DFT results

With HSE06+D3, we obtain for Cd4Te3Se (P-43m) a magnetic moment of 0.00 μB/atom. With r²SCAN, we obtain for LiYNi<sub>2</sub>Ge<sub>2</sub> (Pmc2<sub>1</sub>, No. 26) a magnetic moment of 0.00 μB/atom. Calculations on Mn<sub>3</sub>Zn<sub>5</sub> (Cmmm, No. 65) with r²SCAN (remark: the magnetic order is undecided) yield a magnetic moment of 0.46 μB/atom. With r2SCAN+rVV10, we obtain for LaAuTl<sub>2</sub> (I4/mmm, No. 139) a magnetic moment of 0.00 μB/atom. Calculations on AgIn<sub>16</sub>Ge<sub>16</sub>Te<sub>47</sub> (P1, No. 1) with r2SCAN+rVV10 yield a magnetic moment of 0.00 μB/atom. Calculations on Ni2MnIn (Fm-3m) with r²SCAN yield a magnetic moment of 1.21 μB/atom. When Ni2MnIn (Fm-3m) is measured, the saturation moment per atom is 1.1 μB. Calculations on Ag8Hg3MnGe4O16 (Imm2) with r²SCAN (remark: the magnetic order is undecided) yield a magnetic moment of 0.13 μB/atom. Calculations on CrBrCl2 (C2/m) with r2SCAN+rVV10 (remark: the magnetic order is undecided) yield a magnetic moment of 0.75 μB/atom. With PBEsol, we obtain for Mo<sub>5</sub>Ge<sub>3</sub> (I4/mcm, No. 140) a magnetic moment of 0.00 μB/atom. Calculations on La<sub>3</sub>Cu<sub>28</sub>NbO<sub>48</sub> (P1, No. 1) with r2SCAN+U yield a magnetic moment of 0.03 μB/atom. With r2SCAN+U, we obtain for Sr<sub>4</sub>Ca<sub>3</sub>CdCo<sub>4</sub>(PO<sub>4</sub>)<sub>8</sub> (P1, No. 1) a magnetic moment of 0.00 μB/atom. Calculations on Y<sub>6</sub>Fe<sub>2</sub>In (Immm, No. 71) with r2SCAN+rVV10 (remark: the magnetic order is undecided) yield a magnetic moment of 0.23 μB/atom. With HSEsol, we obtain for Y<sub>7</sub>In<sub>8</sub>GaTe<sub>16</sub> (R-3m, No. 166) a magnetic moment of 0.00 μB/atom. Calculations on AuInSe2 (I-42d) with r2SCAN+rVV10 yield a magnetic moment of 0.00 μB/atom. With HSE06, we obtain for Be<sub>2</sub>Si<sub>2</sub>AsP<sub>3</sub> (C2, No. 5) a magnetic moment of 0.00 μB/atom. With r²SCAN, we obtain for Ti<sub>8</sub>Hg<sub>4</sub>CN<sub>3</sub> (P-3m1, No. 164) a magnetic moment of 0.00 μB/atom. Calculations on Ca7Sn16NbO32 (Cm) with r2SCANh (remark: the magnetic order is undecided) yield a magnetic moment of 0.05 μB/atom. Calculations on HfTiSb (I4/mmm, No. 139) with r²SCAN yield a magnetic moment of 0.00 μB/atom. Calculations on Dy2CdS4 (Fd-3m) with r²SCAN (remark: 4f moments left out) yield a magnetic moment of 0.00 μB/atom. With r2SCAN+rVV10, we obtain for Ca<sub>2</sub>Sb<sub>2</sub>O<sub>7</sub> (Imma, No. 74) a magnetic moment of 0.00 μB/atom. Calculations on Hg<sub>3</sub>GeO<sub>4</sub> (P1, No. 1) with r²SCAN yield a magnetic moment of 0.00 μB/atom. Calculations on La<sub>7</sub>Ga<sub>16</sub>MoO<sub>36</sub> (Cm, No. 8) with r²SCAN (remark: the magnetic order is undecided) yield a magnetic moment of 0.05 μB/atom. Calculations on Sn16O31S (Fmm2) with r2SCANh yield a magnetic moment of 0.00 μB/atom. Calculations on Ba<sub>8</sub>Zn<sub>7</sub>Tc(CO<sub>3</sub>)<sub>8</sub>F<sub>16</sub> (Pm, No. 6) with r²SCAN (remark: the magnetic order is undecided) yield a magnetic moment of 0.05 μB/atom.